Simulation summary

amorphous In-Ga-Zn-O (In:Ga:Zn = 1:4:1), Zn atom (bonded to 4 O; 3.61 Å from the defect) at interstitial H (charge +1; as a hydroxyl; nearest metals Ga at 2.3 Å, In at 2.8 Å, Ga at 3.0 Å, Zn at 3.1 Å and Ga at 3.2 Å) by r2SCAN (remark: such values missed their lab check; a learned potential made the glass; includes a lasting rearrangement of the glass; the sign means little, as η is near 1) → ⁶⁷Zn quadrupole coupling C_Q (eQV_zz/h) -14.7 MHz, electric-field-gradient (EFG) asymmetry η 0.99
TaCl$_{5}$ on the chlorinated ($\bar{1}$11) surface of monoclinic HfO$_{2}$, carrying 2.3 terminal and 6.9 bridging Cl per nm², adsorbed as the whole molecule, 0.76 per square nanometre by r2SCAN+rVV10 (remark: not checked against measurements) → adsorption energy, negative when adsorption is favourable -0.68 eV
4H-SiC (P63mc) with Tl on 1.56% of the C sites (7.6×10²⁰ cm⁻³), periodic array of neutral dopants, site beside 4 Si (hexagonal), at the undoped r2SCAN lattice, site symmetry 3m, no spin-orbit coupling by HSE06 on r2SCAN geometries (remark: not checked against measurements; another form is close in energy, and other methods may prefer it) → theoretical mean energy of the third-lowest minority-spin impurity band in the gap (above the valence band edge) 2.23 eV, theoretical bottom of the third-lowest minority-spin impurity band in the gap (above the valence band edge) 2.19 eV, theoretical top of the third-lowest minority-spin impurity band in the gap (above the valence band edge) 2.34 eV, filling of the third-lowest minority-spin impurity band in the gap 25 %, share on Tl of the third-lowest minority-spin impurity band in the gap 31 %, share on Tl's neighbors of the third-lowest minority-spin impurity band in the gap 26 %
non-crystalline Ga$_{2}$O$_{3}$, Ga atom (bonded to 4 O; 3.71 Å from the defect) at an O vacancy with one H 3.0 Å away (charge -1; as H on metal; the missing O was bonded to 3 Ga; the metals nearest to the vacant site are Ga at 1.5 Å, Ga at 1.8 Å, Ga at 2.3 Å, Ga at 3.2 Å and Ga at 3.5 Å) by LAK on r2SCAN geometries (remark: such values missed their lab check; a learned potential made the glass; metals trap two of the electrons) → ⁷¹Ga quadrupolar coupling constant C_Q -11.5 MHz
Si2N2O [Cmc21], N on O's site, charge +1, Cs symmetry by HSE06 at r2SCAN's lattice → interatomic distance d_N–Si from the defect N, averaged over 2 adjacent Si atoms 1.773 Å
bare Cu(111) surface, C atom (in C5H4; bonded to 2 C, and to 2 Cu of the surface) of the adsorbed product of the step C5H5* → C5H4* + H* (earlier: Cp is adsorbed alone), adsorbate coverage of 1.14 per nm² by PBEsol ΔSCF on r2SCAN+rVV10 geometries (remark: not checked against measurements; the product may have lower forms) → core-level C 1s binding-energy shift (relative to C bonded to H and 2 C in gaseous CpH, C-C 1.35 to 1.46 Å, after adding the adsorbate-free surface's work function) -2.15 eV
the reaction CF2C(O)CC(CF3)O* → CF2C(O)CC(CF2)O* + F* on Al/Cu-terminated η2-CuAl(001) (axes b < c < a) by harmonic transition-state theory on optB88-vdW//rev-vdW-DF2 (remark: the same calculation in rev-vdW-DF2 missed its lab check on barriers) → log₁₀ of the forward rate constant k$_{f}$ (s⁻¹) at 200 °C 8.9, log₁₀ of the forward rate constant k$_{f}$ (s⁻¹) at 300 °C 9.5, log₁₀ of the forward rate constant k$_{f}$ (s⁻¹) at 400 °C 10.0, log10 of the reverse reaction rate per site in s⁻¹ at unit coverages and 300 °C -3.7
reaction ScCp2Cl* → Sc(cyclo[CCHCHCHCH])CpCl* + H* on Al/Sc-terminated Al3Sc(111) precovered with 10.3 H per nm², 2.03 nm² surface supercell by RPBE//rev-vdW-DF2 (remark: the reactant is unbound in this method, so this means little) → E$_{a}$ from the adsorbed reactant 1.58 eV
GaN (gallium nitride), Sc–N defect pair (Sc$_{Ga}$–N$_{i}$), charge +1, spin 1, about Cs symmetry, nucleus: Ga with 4 N at 1.90 to 1.98 Å, 2.71 Å from the atom with the most spin, mean of 2 alike by HSE06 → e²qQ/h for ⁶⁹Ga 46.6 MHz, EFG asymmetry (V$_{xx}$ − V$_{yy}$)/V$_{zz}$ 0.20, site spin magnetisation (Voronoi-cell integration) 0.036 electrons, site-projected net spin of s character (PAW sphere) 0.007 electrons, N$_{p}$↑ − N$_{p}$↓ in the atom's PAW sphere 0.028 electrons, d-orbital spin population in the atom's PAW sphere 0.012 electrons
amorphous In-Ga-Zn-O (In:Ga:Zn = 1:2:1), O atom (bonded to 1 In, 1 Ga and 1 Zn; 3.85 Å from the defect) at interstitial H (charge -1; as a hydroxyl; nearest metals Ga at 2.4 Å, Zn at 2.6 Å, In at 3.0 Å, Ga at 3.1 Å and Ga at 3.5 Å) by LAK on r2SCAN geometries (remark: such values missed their lab check; a learned potential made the glass; it may ionize in a larger cell; metals trap two of the electrons, and in HSE06 such forms are almost never as stable as charge +1) → C_Q(¹⁷O) 4.96 MHz
C-substituted GaAlAs$_{2}$ (P-4m2, 6.25% of the As sublattice, dopant concentration 1.4×10²¹ cm⁻³), ordered alloy, periodic dopants in charge state q = 0, undoped lattice parameters from r2SCAN, w/o SOC by r2SCAN (remark: not checked against measurements) → ε$_{v}$ − ε$_{F}$ 0.259 eV, Fermi level position below the conduction band minimum 1.644 eV
non-crystalline In$_{2}$O$_{3}$, In atom (bonded to 5 O at 2.10 to 2.21 Å), quenched sample no. 7, free of defects by r2SCAN (remark: such values missed their lab check, which had only other elements; a learned potential made the glass) → ¹¹⁵In NQCC (C_Q) -151 MHz, electric-field-gradient (EFG) asymmetry η 0.20
non-crystalline InGaZnO$_{4}$, Zn atom (with a share of the trapped electrons; neighbours O at 2.06, 2.16, 2.17 and 2.26 Å; nearest metal Ga at 2.60 Å; 1.94 Å from the defect) at an O vacancy holding one H (charge -1; as H on metal; the missing O was bonded to 2 Ga and 1 Zn; nearest metals Ga at 1.4 Å, Zn at 1.9 Å, Ga at 2.3 Å, Ga at 3.0 Å and Zn at 3.4 Å) by LAK ΔSCF on r2SCAN geometries (remark: not checked against measurements; a learned potential made the glass; it may ionize in a larger cell; metals trap two of the electrons, and in HSE06 such forms are almost never as stable as charge +1; without the cell's charged background, about 0.2 eV higher per unit of positive charge) → Zn 2p core-level shift (CLS) from the mean Zn binding energy in the pristine film -0.49 eV
magnesium aluminate spinel [No. 227], Co in an interstitial position (Co$_{i}$) by r2SCAN with HSE06 band edges (remark: a lower state may be missing; less sure for a partly filled d or f shell; an unsure finite-size correction; the host's gap may be too narrow) → ε(3+/2+) − E$_{v}$ 1.54 eV, E$_{c}$ − ε(3+/2+) 5.64 eV
GaN capped with SiO$_{2}$ on its polar surfaces, Si atom (bonded to 3 O at 1.56 Å; 2.1 Å from the defect's centre; 3.9 Å into the amorphous SiO2 from the interface at the Ga face (0001) of GaN) at an O vacancy (charge +2; 2.5 Å into the amorphous SiO2 from the interface at the Ga face (0001) of GaN) in a stack by r2SCAN ΔSCF on HSE06 geometries (remark: atoms' shifts narrowly missed their lab check; one small model of the interface; a bond of the stack has broken; this charge may be bound only by the small cell; the frozen core made Si's shifts 12% too large in test molecules) → Si 2p XPS peak shift toward higher binding energy from the average position inside the amorphous SiO$_{2}$ before the defect is introduced 2.10 eV
Si monovacancy near the interface between Si$_{4}$O$_{5}$N$_{2}$ and Si(001), 3.3 Å into the Si from interface 2, at a site bonded to 4 Si by r2SCAN (remark: one site in one model; includes a wider rearrangement of the stack; the carrier is trapped on other atoms nearby; its rebonding leaves an atom further out short of a bond; not converged with the cell's size; a broken-symmetry spin state; the same calculation in HSE06 missed its lab check) → E(+1/0) − E$_{V}$, with E$_{V}$ of Si 0.09 eV
InP (indium phosphide) [No. 216], P recoil, PKA bonded to 4 In, 144-atom supercell, T = 0 K, recoil about 3° off [110] and 33° from the direction to a bonded neighbor, impact parameter 0.2 Å with the P atom 4.2 Å ahead by r2SCAN molecular dynamics (remark: not checked against measurements) → stored defect energy after relaxation (17.2 eV PKA) 5.38 eV
short-circuited NbN(111)/Al$_{0.86}$B$_{0.14}$N(0001)/NbN(111) capacitor with a wurtzite film and N-terminated electrodes, single-domain film 8 cation planes thick, less abundant cation ordered in zigzag chains, NbN in the rock-salt structure strained to match the film by PBEsol on r2SCAN+rVV10 geometries (remark: the same calculation in HSE06 missed its lab check; an electrode reconstructed; an interface reacted) → Φ$_{n}$ (P pointing away from the interface) 3.03 eV, n-type Schottky barrier with polarisation pointing towards the interface 2.10 eV, Schottky barrier for holes Φ$_{Bp}$ (P away from the contact) 0.95 eV, φ$_{Bp}$ at the interface where P points from the film into the electrode 1.89 eV
reaction AlH(Cp)* → AlH* + (Cp)* on Al/Co-terminated CoAl(110) by harmonic transition-state theory on optB88-vdW//rev-vdW-DF2 (remark: the same calculation in rev-vdW-DF2 missed its lab check on barriers; an adsorbate's ring lies on the surface, and has nearly left its metal) → log₁₀ of the forward rate constant k$_{f}$ (s⁻¹) at 200 °C 6.6, log₁₀ of the forward rate constant k$_{f}$ (s⁻¹) at 300 °C 7.8, log₁₀ of the forward rate constant k$_{f}$ (s⁻¹) at 400 °C 8.7
tungsten film growth reaction W(CH$_{3}$)$_{6}$(g) + 3 CH$_{3}$CH(CH$_{3}$)OH(g) → W(s) + 3 CH$_{3}$C(CH$_{3}$)O(g) + 6 CH$_{4}$(g) by rev-vdW-DF2 (remark: this method missed its lab check, putting depositions too far uphill) → reaction energy from total electronic energies -5.04 eV, reaction free energy at 200 °C with each gas at 1 bar -8.70 eV, reaction free energy at 300 °C with each gas at 1 bar -9.40 eV, reaction free energy at 400 °C with each gas at 1 bar -10.08 eV
ZrF$_{4}$ in the amorphous phase, reaction Zr(C2H5)3* + F* + C2H6(g) → Zr(C2H5)4* + HF(g) at a top Zr atom (originally bonded to 6 F), surface unit cell of 1.39 nm² by HSE06-D3(BJ)//r2SCAN+rVV10 (remark: not checked against measurements; one site of one small amorphous model) → reaction energy of the ligand's uptake 2.92 eV
N on the O sublattice at the 180° domain boundary on (010) in polar orthorhombic HfO$_{2}$ (Pca2_1, No. 29), with the tetragonal pattern kept and the polar layers in register, at +1% biaxial strain across the polar axis, charge -1, defect at (0.25, 0.75, 0.25) of the non-polar parent's cell, 3-fold O site, one defect per 53 Å² of wall, wall moving with oxygen staying in its cation tetrahedron by HSE06 on r2SCAN+rVV10 geometries (remark: not checked against measurements) → domain-wall motion barrier without the defect, for the same wall area 0.318 eV
gas-phase dissociation Sb(tBu)Cl2 → Sb(tBu)Cl + Cl by B2GP-PLYP-D3(BJ)//ωB97X-D3(BJ) (remark: not checked against measurements) → energy required to break the bond at T = 0 K 3.46 eV
hafnon (hafnium silicate), B–P defect pair (B$_{Si}$–P$_{Si}$), net charge +1, electron spin 1/2, roughly Cs local symmetry by HSE06 → combined contribution of all boron atoms to the net spin magnetisation -0.01 electrons, combined contribution of all hafnium atoms to the net spin magnetisation -0.02 electrons, combined contribution of all oxygen atoms to the net spin magnetisation 1.03 electrons, combined contribution of all phosphorus atoms to the net spin magnetisation 0.00 electrons, combined contribution of all silicon atoms to the net spin magnetisation 0.00 electrons
gaseous MgCpPh, name: (cyclopentadienyl)(phenyl)magnesium by ωB97X-D3(BJ) → zero point energy (ZPE) 4.771 eV
amorphous In-Ga-Zn oxide (In:Ga:Zn = 4:1:1), O atom (bonded to 2 In and 1 Ga; 3.44 Å from the defect) at an O vacancy with one H 4.2 Å away (charge -1; as H on metal; the missing O was bonded to 1 In and 2 Ga; the metals nearest to the vacant site are Zn at 1.7 Å, In at 1.8 Å, In at 2.3 Å, In at 2.4 Å and Ga at 3.5 Å) by LAK on r2SCAN geometries (remark: such values missed their lab check; a learned potential made the glass; metals trap two of the electrons, and in HSE06 such forms are almost never as stable as charge +1) → C_Q(¹⁷O) 5.06 MHz
sapphire (alumina), Ge–Zn defect pair (Ge$_{Al}$–Zn$_{Al}$), charge -1, spin 1/2, about C3 symmetry, nucleus: Zn with 6 O at 1.93 to 2.22 Å, part of the defect, 2.8 Å from the atom with the most spin by DD-PBE0 on HSE06 geometries (remark: this charge is never the stable one; the isotropic part lacks core polarization) → ⁶⁷Zn isotropic hyperfine interaction A$_{iso}$ -1.10 MHz, b(⁶⁷Zn) (hyperfine convention A∥ = a + 2b) 0.09 MHz
non-crystalline Ga-Zn oxide of metal composition Ga:Zn = 1:1, Zn atom (with a share of the trapped electrons; neighbours O at 1.95, 2.07 and 2.10 Å; nearest metal Ga at 2.43 Å; 1.54 Å from the defect) at an O vacancy (charge 0; the missing O was bonded to 1 Ga and 2 Zn; nearest metals Ga at 1.4 Å, Zn at 1.5 Å, Zn at 1.8 Å, Ga at 3.3 Å and Ga at 3.4 Å) by LAK on r2SCAN geometries (remark: such values missed their lab check; a learned potential made the glass) → ⁶⁷Zn quadrupole coupling C_Q (eQV_zz/h) -24.5 MHz, electric-field-gradient (EFG) asymmetry η 0.57
Cl/Si(100)-(2×1) (1 ML, one Cl per dimer atom), surface Si atom (bonded to 3 Si, and to F of the adsorbate; 2.0 Å below the adsorbate-free surface's top heavy atom) beside reacted TaF5 (turned into ClF5Ta (with Cl from the slab, on Si)), adsorbate coverage of 0.85 per nm² by r2SCAN on r2SCAN+rVV10 geometries (remark: other products may be lower) → ground-state Bader charge of Si 0.59 e, final-state partial charge on Si from Bader analysis, including the charge of the core hole -0.29 e
Mo$_{3}$Si (trimolybdenum silicide) [No. 223], Cr$_{3}$Si-type crystal, [110] shear loading on (001), cell otherwise free to relax by r2SCAN → frequency of the softest non-translational phonon mode in a small supercell under 24.5% shear strain (negative values denote imaginary modes) 2.38 THz
the reaction SiH2Cl2* → SiH2Cl* + Cl* on Si-terminated NbSi2(10-12) precovered with 16.3 F per nm², 1.53 nm² cell by RPBE//rev-vdW-DF2 (remark: the surface itself rearranges; the layer rearranges into a lower form than its reference; it may split as it lands; the layer has a lower arrangement that the search missed; the barrier may be far too high, as the path may not begin at the reactant's lowest pose; counts from the reactant's rearranged layer; the top may be too high, as its layer is in a higher form than the reactant's; may include a further rebuilding of the surface; the reactant is unbound in this method, so this means little) → E$_{a}$ from the adsorbed reactant 6.07 eV
reaction 5 Ti(N(CH3)2)4(g) + 3 SiH3N(CH3)2(g) → Ti5Si3(s) + 23 CH3NCH2(g) + 16 H2(g) by CCSD(T) with measured sublimation enthalpies and rev-vdW-DF2's formation energy of the solid → heat of reaction at 298 K (ΔH) 26.88 eV